DFT results

Q: What does r2SCAN+rVV10 give for Ag adatom on free-standing 1H-WSe₂ monolayer with a WSe_3 vacancy cut from the upper face, one W removed with three of its Se neighbours (remark: this method missed its lab check)?
A: The adsorption energy at the most stable site, relative to the isolated atom (positive = bound) is 2.70 eV, the relative energy of the permeation transition state (reference: isolated atom) is -2.46 eV, the lowest-energy-site energy with respect to bulk silver is 0.46 eV, the ΔE_TS for passing through the sheet (ref. bulk Ag) is 0.71 eV, the lowest-energy-site energy with respect to an adatom on the pristine monolayer is -1.99 eV and the relative energy of the pass-through transition state (zero: adatom on pristine sheet) is -1.75 eV.

Task: estimate the r2SCAN + Boltzmann transport result for hexagonal close-packed Ru(0001) with one Si adsorbate per cell (101 Å² surface cell) (remark: this method missed its lab check).
Answer: 1 - p (0 for a specular surface) 0.368, thickness-normalised excess resistivity Δρ·d for one surface of a thick film 2.63 μΩ cm nm, diffuse scattering cross-section per defect, σ_diff 33.8 Å² and Δ(ρt)/n_d with n_d in nm⁻² (clean surface as reference) 2.42 μΩ cm nm

Q: What does ωB97M-V//PBE0-D3(BJ) give for the gas-phase reaction AlMeCl2 → AlCl2 + Me (remark: not checked against measurements)?
A: The bond dissociation enthalpy (BDE) at 298 K is 359.0 kJ mol⁻¹, the reaction Gibbs free energy at 298 K and 1 bar is 314 kJ mol⁻¹, the reaction Gibbs free energy at 500 K and 1 bar is 282 kJ mol⁻¹ and the reaction Gibbs free energy at 700 K and 1 bar is 251 kJ mol⁻¹.

Task: estimate the r2SCAN+rVV10 result for pseudomorphic Al on bare c-TaN(100) (remark: this method missed its lab check on wetting; depends on the slab's thickness, as the crystal is unstable; a soft, vacancy-free slab, unlike the real crystal; the slab's layers can slide, which moves energies by 0.2 eV).
Answer: incremental formation energy per atom of layer 1 vs. unstrained bulk metal (negative values indicate wetting) 0.13 eV, first-monolayer wetting energy per unit area relative to the bulk metal (negative = wetting) 0.21 J/m² and mean adatom binding energy in the first ML, gas-phase atom reference (positive = bound) 3.61 eV

Q: What does rev-vdW-DF2//r2SCAN+rVV10 give for SiH3(NMe2) adsorbed on Si0.5Ge0.5(100)-(2×1), with one H on each dimer atom (coverage 0.82 per nm², intact) (remark: not checked against measurements; one random arrangement of the alloy)?
A: The adsorption energy (negative if bound) is -0.36 eV.

Q: What does r2SCAN ΔSCF give for a metal with a share of the trapped electrons at an O vacancy (charge 0) in amorphous phase of In-Ga-Zn-O with 4:2:3 cation stoichiometry (remark: not checked against measurements; a learned potential made the glass; some sites may ionize in a larger cell; some sites include a lasting rearrangement of the glass)?
A: The In 3d binding energy minus its mean value in the defect-free film (averaged over 21 In sites) is -0.32 eV, the In 3d XPS binding-energy shift from the element's average in the defect-free film (lowest of 21 sites occupied by In) is -0.87 eV, the In 3d core-level binding energy shift relative to the In average in the defect-free film (maximum over 21 sites where the atom is In) is 0.09 eV, the site-to-site variation (1σ) in the In 3d core-level shift across the 21 sites where the atom in question is In is 0.25 eV, the mean In 3d binding energy of the 3 sites bound to 3 O minus that of all In atoms in the defect-free film is -0.16 eV and the mean In 3d binding energy of the 11 sites bound to 4 O minus that of all In atoms in the defect-free film is -0.33 eV.

Q: What does RPBE//rev-vdW-DF2 give for incoming H atom adsorbed on Rh(111) with 6.0 N per nm² already on the surface (1.01 nm² cell) (remark: the same calculation in rev-vdW-DF2 missed its lab check on clean surfaces; the layer rearranges into a lower form than its reference)?
A: The formation energy w.r.t. H₂ gas is -0.19 eV and the adsorption energy penalty vs. the clean surface (positive = weaker binding) is 0.19 eV.

Q: What does LAK + Landauer transport give for P substituting for Al at the Σ3 (112)[11̄0] symmetric tilt grain boundary in CsCl-type RuAl (4.59 solute atoms per nm²) (remark: the same calculation in r2SCAN missed its lab check on pure metals' clean boundaries; the solute hardly binds there; the solute's site lies off the boundary plane; may not be converged)?
A: The increase in resistance-area product over the clean boundary is 0.18 fΩ m², the specific resistance is 0.877 fΩ m², the electron reflection coefficient R (mean) is 54.5 % and the G/A (Landauer) is 0.6211 ×10¹⁵ S/m².

Q: What does PBEsol give for vacancy-compensated Ba-doped HfO₂ in the antipolar Pbca structure, 3.12% Ba on cation sites, 1.56% V_O on O sites (clamped to the polar phase's (111) plane at -3% biaxial strain, in its own lowest orientation, one quasi-random Hf31BaO63 cell) (remark: not checked against measurements)?
A: The energy relative to the polar orthorhombic Pca2_1 film is -35.4 meV per formula unit.

Q: What does PBEsol with a finer k-mesh on r2SCAN+rVV10 geometries give for an orthorhombic (Pca2_1) Hf₀.₅Zr₀.₅O₂(001) ferroelectric capacitor with W(110) electrodes at zero bias (8 cation planes thick, ordered alloy, bcc W strained to fit the film, abrupt single-domain model, polarization counted from cubic fluorite, with Y in place of all the outermost cations and 1/2 O removed for each outermost cation at its top interface, at the bottom electrode) (remark: the same calculation in r2SCAN+rVV10 missed its lab check; includes any change in the interface's bonding)?
A: The electron barrier with polarization pointing away from the electrode minus that with it pointing toward the electrode is -0.45 eV.

Q: What does HSE06 on r2SCAN geometries give for a Zn atom (bonded to 4 O; 2.61 Å from the defect) at interstitial H (charge +1; as a hydroxyl; nearest metals Zn at 2.4 Å, Zn at 2.6 Å, Zn at 2.6 Å, Zn at 2.6 Å and Zn at 2.7 Å) in amorphous Ga-Zn oxide (Ga:Zn = 1:5) (remark: such values missed their lab check; a learned potential made the glass)?
A: The nuclear quadrupole coupling constant C_Q of ⁶⁷Zn is 21.3 MHz.

Q: What does rev-vdW-DF2 give for the splitting of surface-bound SiCl₃ into surface-bound SiCl₂ and one chlorine adatom on the molybdenum/silicon-terminated (110) face of tetragonal MoSi₂?
A: The Si-Cl bond length in the transition state (breaking bond) is 2.83 Å, the TS imaginary mode frequency with a frozen slab (absolute value) is 74 1/cm, the transition-state net Bader charge of the adsorbate is -0.63 e and the zero-point energy correction to the forward activation energy is 0.00 eV.

Q: What does r2SCAN+rVV10//rev-vdW-DF2 give for the reaction C2H2* → 2 CH* on Co/Si-terminated CoSi(100) (remark: not checked against measurements; the slab's lower magnetic state isn't used)?
A: The reaction energy relative to isolated adsorbed species, without coadsorbate interactions is -0.16 eV.

Q: What does ωB97M-V//ωB97X-D3(BJ) give for gaseous LaCl3(NCMe) (name: (acetonitrile)trichlorolanthanum)?
A: The root-mean-square radius of the excess electron's orbital at the optimized anion geometry is 1.9 Å.

Task: estimate the RPBE result for an ordered alloy formed by replacing 1 out of every 16 Ge atoms with Ti in germanium (Fd3̄m, no. 227) (neutral Ge15Ti cell of symmetry F-43m, in tension along [111], other stresses relaxed).
Answer: σ_true (tension, ε = 15%) 9.55 GPa, σ_true (tension, ε = 17.5%) 9.88 GPa, σ_true (tension, ε = 19.1%) 9.94 GPa, σ_true (tension, ε = 20%) 9.90 GPa, σ_true (tension, ε = 21.2%) 9.70 GPa and σ_true (tension, ε = 22.5%) 8.40 GPa

Q: What does r²SCAN give for the fault into which the 1/2[1 1̄ 1] APB on (1 2 1) relaxes in CsCl-type OsAl (final fault vector about [0.62 -0.62 0.62]) (remark: it slid to another displacement vector as it relaxed)?
A: The largest-hole radius (distance to nearest atomic nucleus) is 1.81 Å.

Q: What does r2SCAN+rVV10 give for one Ar atom in a-SiO_x with x = 1.75 (simulation cell: Si₄₀O₇₀) (at one cell's bottleneck, in a ring of 7 Si and 7 O atoms, centred 1.96 Å from the nearest atom of the undisturbed glass, closest contact Ar to O 2.60 Å, at the transition state) (remark: the glass is a bond-switching model)?
A: The Bader atomic charge Q(Ar) is 0.00 e, the greatest distance moved by any atom of the glass is 0.66 Å and the distortion energy of the glass matrix is 0.70 eV.

Q: What does rev-vdW-DF2//r2SCAN+rVV10 give for GaCl₃/bixbyite-In₂O₃(111) (clean surface) (coverage 0.56 per nm², intact) (remark: not checked against measurements; counts from the monomer, though the vapour can be largely dimers)?
A: The adsorption energy (negative if bound) is -2.38 eV.

Task: estimate the HISS result for an H interstitial near the interface of fully strained Al₀.₂₅Ga₀.₇₅N on GaN(0001) (5.2 Å into the Al0.25Ga0.75N from interface 2, the N face, (000-1), of GaN against Al0.25Ga0.75N, bonded to 1 Ga + 1 N at charge +1, bonded to 3 Ga at charge -1) (remark: one site in one model; a metastable level in HSE06; the same calculation in HSE06 missed its lab check).
Answer: Fermi level position above the GaN VBM where the stable charge state changes between 0 and -1 2.27 eV

Q: What does r2SCAN-D4//PBE0-D3(BJ) give for the gas-phase reaction SiH3(NEtMe) → SiH3(NHMe) + C2H4 (remark: not checked against measurements)?
A: The enthalpy of activation at 298 K (one step) is 274.4 kJ mol⁻¹.

Task: estimate the PBE0-D3(BJ)//ωB97X-D3(BJ) result for the gas-phase ion-pair formation e⁻ + GeHF2Cl → GeHFCl⁺ + F⁻ + e⁻ (remark: not checked against measurements).
Answer: thermochemical threshold at 0 K 10.54 eV

Task: estimate the r²SCAN result for germanium grain boundary diffusion in fcc aluminum at the Σ9 (221)[11̄0] symmetric tilt GB (remark: this method missed its lab check).
Answer: [11̄0] diffusion activation energy, migration plus any defect formation 0.78 eV, [114̄] diffusion activation energy, migration plus any defect formation 0.94 eV, change in diffusion activation energy from bulk to boundary (direction of lowest activation energy) -0.59 eV and activation enthalpy of s·δ·D_gb relative to volume diffusion, lowest-energy direction -0.92 eV

Q: What does ωB97M-V//ωB97X-D3(BJ) give for the reaction ZnBrI⁺(g) → ZnBr(g) + I⁺(g) (remark: not checked against measurements)?
A: The ΔE of dissociation at 0 K is 3.67 eV.

Q: What does RPBE + transition-state theory with a kT/h prefactor give for V_O near the interfaces of a HfO₂/SiO₂ bilayer on Si(110) (0.5 Å into the amorphous SiO2 from interface 1, the upper (110) face of Si against SiO2, total charge 0, reaction: Si-Si + H2 → Si-H + H-Si) (remark: one path at one site in one model; not checked against measurements)?
A: The log₁₀ of the forward reaction rate (s⁻¹) including zero-point energy at 125 °C is -0.2, the log₁₀ of the forward reaction rate (s⁻¹) including zero-point energy at 400 °C is 5.4, the zero-point-corrected log10 of the reverse reaction rate in s⁻¹ at 125 °C is -8.3 and the zero-point-corrected log10 of the reverse reaction rate in s⁻¹ at 400 °C is 0.6.

Task: estimate the transition-state theory on rev-vdW-DF2//r2SCAN+rVV10 result for trichloro(cyclopentadienyl)hafnium adsorbed on amorphous WO3 with 4.1 OH per nm² (a model of tungsten's native oxide) (1.46 nm² cell, gas at 10 Pa) (remark: not checked against measurements; one patch of a glass that a learned potential made).
Answer: log10 of the equilibrium fractional coverage of the molecular (non-dissociated) precursor state at 250 °C, ignoring its reactions -5.5

Task: estimate the PBE0-D3(BJ)//ωB97X-D3(BJ) result for the gas-phase protolysis ZnCl2 + HCOOH → Zn(HCOO)Cl + HCl.
Answer: 298 K reaction enthalpy 31.2 kJ mol⁻¹

Q: What does RPBE//rev-vdW-DF2 give for COH* decomposition to OH* and C* over Si/Ti-terminated TiSi₂(131) (C54 phase, a < b < c) (remark: the surface itself rearranges)?
A: The activation energy from the adsorbed reactant is 0.37 eV.

Task: estimate the detailed balance with unit sticking on rev-vdW-DF2 result for AlCpI2 adsorbed on Al-terminated θ-CuAl2(001) (remark: this method missed its lab check on binding energies; an adsorbate has partly split).
Answer: log10 k_des (s⁻¹) at 200 °C -5.0, log10 k_des (s⁻¹) at 300 °C -1.3 and log10 k_des (s⁻¹) at 400 °C 1.4

Task: estimate the r2SCAN on HSE06 geometries result for O on N's site in Si2N2O (Cmc21) (charge 0, spin 1/2, about C1 symmetry, nucleus: Si with 1 O at 1.62 Å and 2 N at 1.75 Å, with the most spin) (remark: this charge is never the stable one).
Answer: integrated spin magnetization in the atom's Voronoi volume 0.624 electrons

Q: What does PBE0-D3(BJ)//ωB97X-D3(BJ) give for the gas-phase dissociation As(CF3)3 → As(CF3)2 + CF3 (remark: not checked against measurements)?
A: The bond cleavage energy at 0 K is 2.47 eV.

Q: What does transition-state theory on r2SCAN+rVV10 give for the reaction MoCp2H2 → C10H11Mo* + H* (by C-H scission; MoCp2H2 = bis(cyclopentadienyl)dihydridomolybdenum) at a full inhibitor layer of acetylacetone (enol) (bound by Hacac → C5H7O2* + ½ H2; 3.3 per nm²), less one molecule per cell, on bare (110) face of molybdenum (1.54 nm² cell, gas at 10 Pa) (remark: not checked against measurements; assumes that the H is carried off; the top may be a constrained point on the way into the layer; with estimated vibrations)?
A: The log10(net TOF / s⁻¹) at 150 °C, without competing reactions is -11.3, the log10(net TOF / s⁻¹) at 250 °C, without competing reactions is -9.4 and the log10(net TOF / s⁻¹) at 350 °C, without competing reactions is -8.0.

Q: What does B2GP-PLYP-D3(BJ)//ωB97X-D3(BJ) give for vapor-phase P(CF₃)₂ splitting into neutral P(CF₃) and CF₃ fragments (remark: not checked against measurements)?
A: The bond cleavage energy at 0 K is 2.66 eV.